DFT results

[HSE06 on r²SCAN+rVV10 geometries] anatase (TiO2)_8 containing 2 substitutional Te at Ti positions, space group P-1, single quasi-random configuration, relaxed stress-free cell (remark: not checked against measurements): calculated bandgap energy = 3.5 eV
[r²SCAN+rVV10] atomic F adsorbed on Si(100)-(2×1), with one Br on each dimer atom, coverage 0.85 per nm² (remark: a bond of the surface opens): shortest adsorbate–surface F–Si distance = 1.62 angstrom
[transition-state theory on PBEsol] single Ru adatom at a square-microfacet (A-type) step on Ru(0001) with Mg occupying every third site along its edge (remark: the same calculation in r2SCAN+rVV10 missed its lab check on barriers; the adatom is metastable, as it's lower once it enters or rearranges the surface; the added element's arrangement is assumed): Γ_hop per path on the terrace at 25 °C = 0.0023 s⁻¹, Γ_hop per path on the terrace at 100 °C = 2.5 s⁻¹, Γ_hop per path on the terrace at 250 °C = 7400 s⁻¹, Γ_hop per path on the terrace at 400 °C = 620000 s⁻¹
[PW6B95-D3(BJ) on a saddle from the learned potential OrbMol-v2] bimolecular oxidative-addition reaction between W(CO)5(g) and SiH4(g) producing WH(SiH3)(CO)5(g) (remark: not checked against measurements; DFT didn't confirm this saddle): transition-state energy without ZPE or thermal corrections vs. the free reactants (singlet route, step 2 of 2) = -93.9 kJ/mol
[optB88-vdW//rev-vdW-DF2] epsilon-Cu15Si4: formation energy from the elements = 0.0 eV per atom
[ωB97M-V//ωB97X-D3(BJ)] dissociation of HNO⁻ into NO⁻ and H in the gas phase (remark: not checked against measurements): E_diss at 0 K = 2.27 eV
[r²SCAN+rVV10] a free-standing (101) film of 8 cation layers cut from polar orthorhombic (Pca21) ZrO2, polar axis c, at +1.5% biaxial strain, with 1 × (OH⁻ added on the positive face and H⁺ added on the negative face) per 38 Å² cell (remark: not checked against measurements): avg. O bond length (O CN = 2, negative polar face) = 1.99 angstrom, average partial charge (Bader) of O with cation coordination number 2 at the negative polar surface = -1.25 e, avg. O bond length (O CN = 3, negative polar face) = 2.17 angstrom, average partial charge (Bader) of O with cation coordination number 3 at the negative polar surface = -1.32 e, average cation–OH bond length for 2-fold coordinated OH on the negative polar surface = 2.26 angstrom, average Bader charge q_B of OH bridging 2 cations on the negatively polarised face = -0.72 e
[optB88-vdW//r²SCAN+rVV10] amorphous HfO2 surface with an OH density of 6.7 nm⁻², reaction O-H* + Hf(MeCp)2Me2 → O-Hf(MeCp)2Me* + CH4 (Hf(MeCp)2Me2 = dimethylbis(methylcyclopentadienyl)hafnium), in-plane cell area 1.19 nm² (remark: r2SCAN+rVV10 missed its lab check on barriers; a higher saddle may lie on the way; an approximate top, which may be no true saddle; one patch of a glass that a learned potential made): energy of the transition state with respect to the separated reactants = -0.59 eV
[r²SCAN+rVV10//rev-vdW-DF2] MoO2Br2 on Mo(321) (remark: the same calculation in rev-vdW-DF2 missed its lab check; some starts fell apart, so it may be short-lived): binding energy to the surface (negative if bound) = -7.16 eV, formation energy w.r.t. Mo(s) + HBr(g) + H2O(g) + H2(g) = -7.62 eV
[rev-vdW-DF2] Al(acac) adsorbed on Al-terminated RuAl(100), acac: acetylacetonate (remark: this method missed its lab check): formation energy w.r.t. Al(s) + CH4(g) + H2O(g) + H2(g) = 2.60 eV
[transition-state theory with Eckart tunneling on PW6B95-D3(BJ)//ωB97X-D3(BJ)] gas-phase ligand exchange Ir(MeCp)(chd) + Al(CH3)3 → Ir(CH3)(chd) + Al(MeCp)(CH3)2, chd: 1,3-cyclohexadiene (remark: not checked against measurements; in ωB97M-V at 300 °C it's limited by the products' separation, so only an upper bound): log10 of the high-pressure-limit rate constant (cm³ molecule⁻¹ s⁻¹) at 100 °C = -32.5, log10 of the high-pressure-limit rate constant (cm³ molecule⁻¹ s⁻¹) at 200 °C = -27.4, log10 of the high-pressure-limit rate constant (cm³ molecule⁻¹ s⁻¹) at 300 °C = -24.1, log10 of the high-pressure-limit rate constant (cm³ molecule⁻¹ s⁻¹) at 400 °C = -22.2
[r2SCAN] cubic cobalt disilicide (CoSi2) (Fm-3m), freestanding 0.61-nm-thick (111)-oriented thin film, 6 atomic layers, Si termination top and bottom, bulk-truncated d_12(Si–Co) = 0.77 Å, ordered O adatoms (8.2 nm⁻²) on the top face only, 300 K, I ∥ [10-1] (remark: not checked against measurements): ballistic electrical conductance per unit transverse length = 5.96 G₀/nm, ballistic electrical conductance divided by cross-section area = 0.753 ×10¹⁵ S/m², ratio of ballistic conductance per cross-sectional area to that of the bulk = 0.942, σ/σ_bulk (same constant τ) = 0.545, ballistic conductance normalised by that of the bare film for the same transport direction = 0.709
[ωB97X-D3(BJ)] gaseous EtCOOH⁺, doublet, cation of: propionic acid: d(O-H) = 0.977 angstrom
[PBE0-D3(BJ)//ωB97X-D3(BJ)] gas-phase dissociation Mo(tBu)Cl5 → Mo(tBu)Cl4 + Cl (remark: not checked against measurements; the neutral has a lower form): ΔE_diss(0 K) = 1.37 eV
[ωB97M-V/SMD//B3LYP-D4] first intermediate of Si-N bond cleavage by H3PO4 in the silicon nitride cluster model Si(NH2)2(OH)-NHSiH3 in water, 3 further explicit waters, etchant at 1 mol/L, associative path; at this point: adduct: Si-N Wiberg bond order (bond to the leaving group) = 0.76, IAO atomic charge at the Si centre = 1.76 e, IAO charge on the leaving N = -1.18 e
[r2SCAN] amorphous Ga2O3, Ga atom (bonded to 4 O; 3.60 Å from the defect) at interstitial H (charge -1; as H on metal; nearest metals Ga at 1.5 Å, Ga at 3.0 Å, Ga at 3.1 Å, Ga at 3.1 Å and Ga at 3.2 Å) (remark: not checked against measurements; a learned potential made the glass; usually not the lowest form at this charge; without the cell's charged background, about 0.2 eV higher per unit of positive charge; with the core hole its sign may differ): initial-state chemical shift of the Ga 1s binding energy from its mean in the defect-free film = -0.02 eV, initial-state ΔBE(Ga 1s) vs. the same atom without the defect = -0.28 eV
[PBEsol on HSE06 geometries] tetragonal rutile tin dioxide, Ga-for-Sn substitution (Ga_Sn), charge 0, spin 1/2, about C2v symmetry, nucleus: Sn with 6 O at 2.02 to 2.19 Å, 2.19 Å from the atom with the most spin, mean of 2 alike: spin-up minus spin-down electron count in the atom's Voronoi cell = -0.005 electrons
[r²SCAN+rVV10] borophosphosilicate glass with three B and two P to 14 Si (modelled as Si28B6P4O75), reaction Si-O + NH3 → Si-NH2 + H-O of one molecule with one Si-O bond, at one 1.61 Å bond picked as typical, with the attacked Si bonded to 4 O, and the leaving O to 2 Si at an angle of 139° to the bond, in the product (remark: the glass is a bond-switching model; other bonds change too): q_Bader(attacked Si) = 3.23 e, net Bader charge on the departing O = -1.45 e, partial charge (Bader) on the molecule's N = -1.63 e, net Bader charge on the transferring H = 0.66 e
[HSE06 on r²SCAN geometries] amorphous In-Ga-Zn oxide (In:Ga:Zn = 1:3:6), Zn atom (bonded to 4 O; 3.19 Å from the defect) at an O vacancy holding one H (charge +1; as H on metal; the missing O was bonded to 1 In and 2 Zn; nearest metals Zn at 1.9 Å, In at 2.1 Å, Zn at 2.4 Å, Zn at 3.0 Å and Zn at 3.0 Å) (remark: such values missed their lab check; a learned potential made the glass): zinc-67 quadrupolar coupling C_Q = -21.4 MHz
[B3LYP-D4/C-PCM with no outer waters] neutral complex [Ta(C7H3NO4)(OH)3(H2O)] in water, pentagonal bipyramidal, singlet, ligand bound by 2 carboxyl O and 1 ring N; ligand, in any protonation state: dipicolinate: highest vibrational wavenumber in the harmonic approximation = 3825 cm⁻¹
[B3LYP-D4/C-PCM with 12 explicit outer waters] [Co(C2H4NO2)(H2O)4]⁺(aq), octahedral, quartet, ligand bound by 1 amine N and 1 carboxyl O; ligand, in any protonation state: glycinate: mean cobalt–carboxyl oxygen bond length = 2.103 angstrom, average Co–N(amine) bond length = 2.133 angstrom, average Co–OH₂ bond length = 2.167 angstrom, count of donated hydrogen bonds to outer-sphere water = 10, number of H-bonds accepted from outer-shell waters = 5
[r²SCAN + a Boltzmann size-effect model] tetragonal Ta3B2 (tantalum boride) (P4/mbm), monocrystalline with (110) top facet, current flow along [001], zero surface specularity (remark: not checked against measurements; its bulk resistivity comes from a calculation that missed its lab check): resistivity at 295 K for a film thickness of 5 nm = 16.6 μΩ-cm, resistivity at 295 K for a film thickness of 10 nm = 11.9 μΩ-cm, resistivity at 295 K for a film thickness of 20 nm = 9.28 μΩ-cm
[LAK ΔSCF on r²SCAN geometries] amorphous In-Ga-Zn oxide (In:Ga:Zn = 10:1:1), O atom (of a hydroxyl; neighbours In at 2.16 Å (which has 6 O), In at 2.16 Å (6 O), Zn at 2.39 Å (5 O); H at 0.985 Å; 0.98 Å from the defect) at interstitial H (charge +1; as a hydroxyl; nearest metals Zn at 2.2 Å, In at 2.5 Å, In at 2.6 Å, In at 2.7 Å and In at 2.9 Å) (remark: a learned potential made the glass; without the cell's charged background, about 0.2 eV higher per unit of positive charge): ΔBE(O 1s) relative to the O mean in the defect-free film = 1.12 eV
[RPBE at r²SCAN's lattice] sapphire (alumina), H interstitial (H_i), defect charge +1, C1 point symmetry: H–O bond length at the defect = 1.007 angstrom, H...O separation between the hydrogen of the defect and the closest acceptor it points towards = 1.706 angstrom
[LAK on r²SCAN geometries] In-Ga-Zn oxide (amorphous, 1:3:2 metal atomic ratio), O atom (bonded to 1 In and 2 Zn; 3.90 Å from the defect) at interstitial H (charge +1; as a hydroxyl; nearest metals Zn at 2.5 Å, In at 2.7 Å, Zn at 2.8 Å, Ga at 3.0 Å and Zn at 3.0 Å) (remark: such values missed their lab check; a learned potential made the glass): C_Q (e²qQ/h) of ¹⁷O = 4.95 MHz
[LAK on r²SCAN geometries] amorphous In2O3, In atom (bonded to 6 O at 2.14 to 2.30 Å), non-defective cell, melt-quench realization 2 (remark: such values missed their lab check, which had only other elements; a learned potential made the glass): quadrupole coupling constant C_Q of ¹¹⁵In = -141 MHz
[rev-vdW-DF2] SiFI2* on Si-terminated TaSi2(10-12) (remark: some starts fell apart, so it may be short-lived): q_ads (Bader) = -0.43 e, adsorption-induced work function change at a coverage of one adsorbate per 1.53 nm² = 0.11 eV, maximum harmonic vibrational wavenumber of the adsorbate = 798 cm⁻¹
[r²SCAN-D4/SMD//B3LYP-D4 with no outer waters] complexation equilibrium [RuF(H2O)5]²⁺ + F⁻ ⇌ [RuF2(H2O)4]⁺ + H2O in water (remark: the same calculation in ωB97M-V/SMD missed its lab check; the method's mean absolute error on like measurements is 8.8 log units): binding constant expressed as log10 K at 25 °C = 19.9
[RPBE//rev-vdW-DF2] reaction TiCpCl3* + Al* → TiCpCl2* + AlCl* on Al-terminated γ-TiAl(110) (remark: this method puts whole depositions too far uphill; may include the slab's own magnetism): surface reaction energy ΔE, each adsorbate in its own cell = -1.32 eV
[HISS] monoclinic IGZO (InGaZnO4) (P2/m), Rh-for-Ga substitution (Rh_Ga), no cation disorder, net spin moment per supercell 1 μB in charge state +1 and 2 μB in charge state 0 (remark: such values missed their lab check): vertical optical emission energy, conduction band to defect, charge +1 before capture = 0.92 eV, vertical photoionisation energy for electron release from charge state 0 = 3.57 eV, photon energy of vertical emission on hole capture at charge 0, if radiative = 0.47 eV, vertical absorption energy for exciting a valence band electron to the defect at charge +1 = 3.12 eV
[r²SCAN+rVV10] wurtzite ZnO with Mg on 16.7% of the cation sites, (0001) film at -3% biaxial strain, one quasi-random Zn40Mg8O48 cell (remark: not checked against measurements): lattice constant a = 3.135 angstrom, cell length c = 5.336 angstrom
[PBEsol] the (41-53) twin boundary in WC-type WC (remark: not checked against measurements): work of separation per unit area = 4.82 J/m2